Ca3ZnON2 in P4/mmm by r2SCAN + SOC -> SOC-corrected r2SCAN band gap 0.82 eV
Li2In(HPO4)(PO4) in P21, monoclinic by r2SCAN + SOC -> SOC-corrected r2SCAN band gap 4.96 eV
C12H11ClN4O in P-1 by r2SCAN + SOC -> SOC-corrected r2SCAN band gap 3.06 eV
Ca8AuBi5 in I-4, tetragonal by r2SCAN + SOC -> SOC-corrected r2SCAN band gap 0.25 eV
La2Cd2SbPO2 in P4mm, tetragonal by r2SCAN + SOC -> SOC-corrected r2SCAN band gap 1.06 eV
K4AgF5 in I4/m, tetragonal by r2SCAN + SOC -> SOC-corrected r2SCAN band gap 3.28 eV
Pa2O4Te in R-3m, rhombohedral by r2SCAN + SOC -> SOC-corrected r2SCAN band gap 0.00 eV
CaSeO4 in Cmcm, orthorhombic by r2SCAN + SOC -> SOC-corrected r2SCAN band gap 4.61 eV
Cs2Pt3Po4 in Fmmm by r2SCAN + SOC -> SOC-corrected r2SCAN band gap 0.51 eV
C9H17NO4 in P21 by r2SCAN + SOC -> SOC-corrected r2SCAN band gap 5.71 eV
ZnB4O7 in Cmcm by r2SCAN + SOC -> SOC-corrected r2SCAN band gap 6.36 eV
BaCaSi in P4/nmm by r2SCAN + SOC -> SOC-corrected r2SCAN band gap 0.19 eV
Sc3RhO6 in R-3, rhombohedral by r2SCAN + SOC -> SOC-corrected r2SCAN band gap 2.27 eV
Ba2TeO5 in C2, monoclinic by r2SCAN + SOC -> SOC-corrected r2SCAN band gap 2.98 eV
Rb2KLiBr4 in Imma, orthorhombic by r2SCAN + SOC -> SOC-corrected r2SCAN band gap 4.68 eV
MgCuP in F-43m by r2SCAN + SOC -> SOC-corrected r2SCAN band gap 1.13 eV
MgBeO2 in Pna21 by r2SCAN + SOC -> SOC-corrected r2SCAN band gap 5.57 eV
Mg2Be3(PO4)3(OH)·6H2O in P63 by r2SCAN + SOC -> SOC-corrected r2SCAN band gap 6.23 eV
Ba3P2Se8 in P21/c, monoclinic by r2SCAN + SOC -> SOC-corrected r2SCAN band gap 1.53 eV
Pb4Zr3TiO12 in I4mm, tetragonal by r2SCAN + SOC -> SOC-corrected r2SCAN band gap 2.44 eV
Ca(OH)2 in C2/c by r2SCAN + SOC -> SOC-corrected r2SCAN band gap 5.14 eV
Cs2Li2SiS4 in P-1 by r2SCAN + SOC -> SOC-corrected r2SCAN band gap 3.74 eV
Na2MgSe2 in Ibam, orthorhombic by r2SCAN + SOC -> SOC-corrected r2SCAN band gap 2.84 eV
YBiO2Br2 in P4mm by r2SCAN + SOC -> SOC-corrected r2SCAN band gap 2.50 eV